Simulation summary

amorphous InGaZnO4 quenched at 3 K/ps, Zn atom (bonded to 4 O; to 5 O without the defect; 2.49 Å from the defect) at an O vacancy (charge 0; the missing O was bonded to 1 In, 1 Ga and 2 Zn; nearest metals Ga at 1.5 Å, Zn at 1.5 Å, In at 2.2 Å, Zn at 2.5 Å and Zn at 3.6 Å) by HSE06 on r²SCAN geometries (remark: such values missed their lab check; a learned potential made the glass) → QCC C_Q for Zn-67 19.1 MHz